{"formula": "cubic AgBr(100)/cubic AlAs(100) junction", "xc": "r²SCAN+rVV10", "work of separation [J/m²]": 0.992, "shortest distance across [Å]": 2.59, "interface dipole [eV]": -1.38}
{"formula": "monoclinic Pt₆Si₅(001)/monoclinic NbSb₂(101̄) junction", "xc": "r²SCAN+rVV10", "work of separation [J/m²]": 1.92, "shortest distance across [Å]": 2.64, "contact potential [eV]": 0.237}